| Compound | System | Method | Remark | Result |
|---|---|---|---|---|
| La–La pair (neutral atoms, isolated) | lowest electronic state found, head-on collision, by centre-of-mass energy | scalar-relativistic MP2 | not checked against measurements | minimum approach distance at an energy of 1 eV 2.153 Å; minimum approach distance at an energy of 3 eV 2.073 Å; minimum approach distance at an energy of 10 eV 1.896 Å; minimum approach distance at an energy of 30 eV 1.655 Å; minimum approach distance at an energy of 300 eV 1.030 Å |
| isolated system of one neutral phosphorus atom and one neutral ruthenium atom | lowest electronic state found, head-on collision, by centre-of-mass energy | scalar-relativistic Hartree-Fock | not checked against measurements | minimum approach distance at an energy of 1 eV 1.906 Å; minimum approach distance at an energy of 3 eV 1.742 Å; minimum approach distance at an energy of 10 eV 1.500 Å; minimum approach distance at an energy of 30 eV 1.268 Å; minimum approach distance at an energy of 100 eV 1.011 Å; minimum approach distance at an energy of 300 eV 0.777 Å |
| isolated system of one neutral titanium atom and one neutral platinum atom | lowest electronic state found, head-on collision, by centre-of-mass energy | scalar-relativistic Hartree-Fock | not checked against measurements | minimum approach distance at an energy of 300 eV 0.857 Å; minimum approach distance at an energy of 1000 eV 0.637 Å; minimum approach distance at an energy of 3000 eV 0.4548 Å |
| isolated system of one neutral antimony atom and one neutral lanthanum atom | lowest electronic state found, head-on collision, by centre-of-mass energy | scalar-relativistic ωB97M-V | not checked against measurements | minimum approach distance at an energy of 1000 eV 0.744 Å; minimum approach distance at an energy of 3000 eV 0.535 Å |
| isolated system of one neutral sulfur atom and one neutral gold atom | lowest electronic state found, head-on collision, by centre-of-mass energy | scalar-relativistic PBE0 | not checked against measurements | minimum approach distance at an energy of 1 eV 1.725 Å; minimum approach distance at an energy of 3 eV 1.655 Å; minimum approach distance at an energy of 10 eV 1.507 Å; minimum approach distance at an energy of 30 eV 1.310 Å; minimum approach distance at an energy of 100 eV 1.060 Å; minimum approach distance at an energy of 300 eV 0.835 Å |
| isolated system of one neutral boron atom and one neutral manganese atom | lowest electronic state found, head-on collision, by centre-of-mass energy | scalar-relativistic ωB97M-V | not checked against measurements | minimum approach distance at an energy of 1000 eV 0.3114 Å; minimum approach distance at an energy of 3000 eV 0.1898 Å |
| isolated system of one neutral ruthenium atom and one neutral cadmium atom | lowest electronic state found, head-on collision, by centre-of-mass energy | scalar-relativistic PBE0 | not checked against measurements | minimum approach distance at an energy of 1 eV 2.178 Å; minimum approach distance at an energy of 3 eV 1.989 Å; minimum approach distance at an energy of 10 eV 1.742 Å; minimum approach distance at an energy of 30 eV 1.481 Å; minimum approach distance at an energy of 100 eV 1.189 Å; minimum approach distance at an energy of 300 eV 0.934 Å |
| isolated system of one neutral nitrogen atom and one neutral vanadium atom | lowest electronic state found, head-on collision, by centre-of-mass energy | scalar-relativistic MP2 | not checked against measurements | minimum approach distance at an energy of 1 eV 1.174 Å; minimum approach distance at an energy of 3 eV 1.136 Å; minimum approach distance at an energy of 10 eV 1.042 Å; minimum approach distance at an energy of 30 eV 0.900 Å; minimum approach distance at an energy of 100 eV 0.715 Å; minimum approach distance at an energy of 300 eV 0.541 Å |
| an isolated pair of neutral Al and Tc atoms | lowest electronic state found, head-on collision, by centre-of-mass energy | scalar-relativistic CCSD(T) | not checked against measurements; less sure, as one determinant describes the pair poorly | minimum approach distance at an energy of 10 eV 1.502 Å |
| an isolated pair of neutral Ti and Rb atoms | lowest electronic state found, head-on collision, by centre-of-mass energy | scalar-relativistic Hartree-Fock | not checked against measurements | minimum approach distance at an energy of 3 eV 2.265 Å; minimum approach distance at an energy of 10 eV 1.774 Å; minimum approach distance at an energy of 30 eV 1.429 Å; minimum approach distance at an energy of 100 eV 1.083 Å; minimum approach distance at an energy of 300 eV 0.818 Å; minimum approach distance at an energy of 1000 eV 0.561 Å |
| isolated system of one neutral osmium atom and one neutral platinum atom | lowest electronic state found, head-on collision, by centre-of-mass energy | scalar-relativistic ωB97M-V | not checked against measurements; lacks spin-orbit coupling, which matters here | minimum approach distance at an energy of 1 eV 1.875 Å; minimum approach distance at an energy of 3 eV 1.808 Å; minimum approach distance at an energy of 10 eV 1.655 Å; minimum approach distance at an energy of 30 eV 1.463 Å; minimum approach distance at an energy of 100 eV 1.229 Å; minimum approach distance at an energy of 300 eV 1.007 Å |
| isolated system of one neutral germanium atom and one neutral lanthanum atom | lowest electronic state found, head-on collision, by centre-of-mass energy | scalar-relativistic Hartree-Fock | not checked against measurements | minimum approach distance at an energy of 1 eV 2.203 Å; minimum approach distance at an energy of 3 eV 2.033 Å; minimum approach distance at an energy of 10 eV 1.776 Å; minimum approach distance at an energy of 30 eV 1.503 Å; minimum approach distance at an energy of 100 eV 1.188 Å; minimum approach distance at an energy of 300 eV 0.915 Å |
| an isolated pair of neutral Ca and Hf atoms | lowest electronic state found, head-on collision, by centre-of-mass energy | scalar-relativistic ωB97M-V | not checked against measurements; lacks spin-orbit coupling, which matters here | minimum approach distance at an energy of 1 eV 2.419 Å; minimum approach distance at an energy of 3 eV 2.028 Å; minimum approach distance at an energy of 10 eV 1.678 Å; minimum approach distance at an energy of 30 eV 1.386 Å; minimum approach distance at an energy of 100 eV 1.083 Å |
| isolated system of one neutral phosphorus atom and one neutral chlorine atom | lowest electronic state found, head-on collision, by centre-of-mass energy | scalar-relativistic Hartree-Fock | not checked against measurements | minimum approach distance at an energy of 1000 eV 0.4293 Å; minimum approach distance at an energy of 3000 eV 0.2636 Å |
| isolated system of one neutral argon atom and one neutral palladium atom | lowest electronic state found, head-on collision, by centre-of-mass energy | scalar-relativistic ωB97M-V | not checked against measurements | minimum approach distance at an energy of 1000 eV 0.572 Å; minimum approach distance at an energy of 3000 eV 0.3899 Å |
| isolated system of one neutral iron atom and one neutral cadmium atom | lowest electronic state found, head-on collision, by centre-of-mass energy | scalar-relativistic CCSD(T) | not checked against measurements | minimum approach distance at an energy of 1 eV 2.285 Å; minimum approach distance at an energy of 3 eV 1.963 Å; minimum approach distance at an energy of 10 eV 1.664 Å; minimum approach distance at an energy of 100 eV 1.087 Å; minimum approach distance at an energy of 300 eV 0.833 Å; minimum approach distance at an energy of 1000 eV 0.609 Å |
| isolated system of one neutral lithium atom and one neutral manganese atom | lowest electronic state found, head-on collision, by centre-of-mass energy | scalar-relativistic CCSD(T) | not checked against measurements | minimum approach distance at an energy of 3000 eV 0.1469 Å |
| isolated system of one neutral hydrogen atom and one neutral strontium atom | lowest electronic state found, head-on collision, by centre-of-mass energy | scalar-relativistic CCSD(T) | not checked against measurements; less sure, as one determinant describes the pair poorly | minimum approach distance at an energy of 30 eV 0.775 Å |
| isolated system of one neutral vanadium atom and one neutral arsenic atom | lowest electronic state found, head-on collision, by centre-of-mass energy | scalar-relativistic Hartree-Fock | not checked against measurements | minimum approach distance at an energy of 3 eV 1.879 Å; minimum approach distance at an energy of 10 eV 1.594 Å; minimum approach distance at an energy of 30 eV 1.309 Å; minimum approach distance at an energy of 100 eV 1.028 Å; minimum approach distance at an energy of 300 eV 0.777 Å; minimum approach distance at an energy of 1000 eV 0.538 Å |
| an isolated pair of neutral Sr and Bi atoms | lowest electronic state found, head-on collision, by centre-of-mass energy | scalar-relativistic MP2 | not checked against measurements; lacks spin-orbit coupling, which matters here; less sure, as one determinant describes the pair poorly | minimum approach distance at an energy of 1 eV 2.499 Å |
| isolated system of one neutral silicon atom and one neutral antimony atom | lowest electronic state found, head-on collision, by centre-of-mass energy | scalar-relativistic ωB97M-V | not checked against measurements | minimum approach distance at an energy of 1000 eV 0.553 Å |
| an isolated pair of neutral B and Xe atoms | lowest electronic state found, head-on collision, by centre-of-mass energy | scalar-relativistic LDA | not checked against measurements | minimum approach distance at an energy of 1 eV 1.984 Å; minimum approach distance at an energy of 3 eV 1.752 Å; minimum approach distance at an energy of 10 eV 1.466 Å; minimum approach distance at an energy of 30 eV 1.198 Å; minimum approach distance at an energy of 100 eV 0.889 Å; minimum approach distance at an energy of 300 eV 0.635 Å |
| an isolated pair of neutral Se and Ag atoms | lowest electronic state found, head-on collision, by centre-of-mass energy | scalar-relativistic CCSD(T) | not checked against measurements | minimum approach distance at an energy of 1 eV 1.865 Å; minimum approach distance at an energy of 3 eV 1.770 Å; minimum approach distance at an energy of 10 eV 1.592 Å; minimum approach distance at an energy of 30 eV 1.375 Å; minimum approach distance at an energy of 100 eV 1.120 Å; minimum approach distance at an energy of 300 eV 0.894 Å |
| an isolated pair of neutral Kr and Sn atoms | lowest electronic state found, head-on collision, by centre-of-mass energy | scalar-relativistic r2SCAN | not checked against measurements | minimum approach distance at an energy of 1000 eV 0.681 Å; minimum approach distance at an energy of 3000 eV 0.4784 Å |
| an isolated pair of neutral Ga and Tc atoms | lowest electronic state found, head-on collision, by centre-of-mass energy | scalar-relativistic LDA | not checked against measurements | minimum approach distance at an energy of 1000 eV 0.612 Å; minimum approach distance at an energy of 3000 eV 0.4395 Å |
| isolated system of one neutral tellurium atom and one neutral osmium atom | lowest electronic state found, head-on collision, by centre-of-mass energy | scalar-relativistic r2SCAN | not checked against measurements; lacks spin-orbit coupling, which matters here | minimum approach distance at an energy of 1 eV 1.932 Å; minimum approach distance at an energy of 3 eV 1.867 Å; minimum approach distance at an energy of 10 eV 1.721 Å; minimum approach distance at an energy of 30 eV 1.523 Å; minimum approach distance at an energy of 100 eV 1.261 Å |
| isolated system of one neutral potassium atom and one neutral palladium atom | lowest electronic state found, head-on collision, by centre-of-mass energy | scalar-relativistic MP2 | not checked against measurements | minimum approach distance at an energy of 1 eV 1.872 Å; minimum approach distance at an energy of 3 eV 1.728 Å; minimum approach distance at an energy of 10 eV 1.523 Å; minimum approach distance at an energy of 30 eV 1.299 Å; minimum approach distance at an energy of 100 eV 1.032 Å; minimum approach distance at an energy of 300 eV 0.807 Å |
| an isolated pair of neutral Mg and Ru atoms | lowest electronic state found, head-on collision, by centre-of-mass energy | scalar-relativistic CCSD(T) | not checked against measurements | minimum approach distance at an energy of 3 eV 1.761 Å; minimum approach distance at an energy of 10 eV 1.506 Å; minimum approach distance at an energy of 30 eV 1.249 Å; minimum approach distance at an energy of 100 eV 0.979 Å; minimum approach distance at an energy of 300 eV 0.731 Å; minimum approach distance at an energy of 3000 eV 0.3347 Å |
| isolated system of one neutral titanium atom and one neutral manganese atom | lowest electronic state found, head-on collision, by centre-of-mass energy | scalar-relativistic CCSD(T) | not checked against measurements | minimum approach distance at an energy of 30 eV 1.092 Å; minimum approach distance at an energy of 100 eV 0.878 Å; minimum approach distance at an energy of 300 eV 0.689 Å; minimum approach distance at an energy of 1000 eV 0.505 Å; minimum approach distance at an energy of 3000 eV 0.3377 Å |
| isolated system of one neutral calcium atom and one neutral barium atom | lowest electronic state found, head-on collision, by centre-of-mass energy | scalar-relativistic MP2 | not checked against measurements; less sure, as one determinant describes the pair poorly | minimum approach distance at an energy of 3 eV 2.505 Å |
| isolated system of one neutral argon atom and one neutral iron atom | lowest electronic state found, head-on collision, by centre-of-mass energy | scalar-relativistic PBE0 | not checked against measurements | minimum approach distance at an energy of 1 eV 2.145 Å; minimum approach distance at an energy of 3 eV 1.802 Å; minimum approach distance at an energy of 10 eV 1.485 Å; minimum approach distance at an energy of 30 eV 1.205 Å; minimum approach distance at an energy of 100 eV 0.908 Å; minimum approach distance at an energy of 300 eV 0.693 Å |
| isolated system of one neutral iron atom and one neutral lutetium atom | lowest electronic state found, head-on collision, by centre-of-mass energy | scalar-relativistic MP2 | not checked against measurements; far from CCSD(T), as second order isn't enough | minimum approach distance at an energy of 30 eV 1.224 Å |